When the (100) surface of RuCo2Ni2 (C2/m) (7.2 Å film) is calculated with r²SCAN (remark: doubtful), the electron work function is 4.71 eV.

When the Cd6SSe4Te (100) surface (#5) (6.5 Å thick) is calculated with GGA-PBEsol, the ionisation energy is 5.57 eV.

When Nb2Te3 (#11) is calculated with GGA-PBEsol, the electronic DOS in a window of about ±0.2 eV centered on the Fermi energy is 0.475 states/eV per atom.

When FeNiGa6 (#31) is calculated with PBEsol+DMFT, the max. long-lived d moment (PM state) is 0.167 μ_B, the max. d-shell μ_inst is 1.646 μ_B and the QP mass enhancement is 1.174.

We ran r²SCAN on the NiSbO2 (001) surface (#20) (9.8 Å thick) and found that its calculated band gap E_g is 0.00 eV.

We ran HSE on Cs2SnBr3ClI2 (#42) and found that its E_form is -1.34 eV/atom.

We ran HISS on the Rb2MnHgCl6 (100) surface (#225) (14.4 Å thick) (remark: not the ground state) and found that its EA is 4.98 eV.

We ran HSE on IrAsTe (#198) and found that its optical transition energy (median) is 4.616 eV.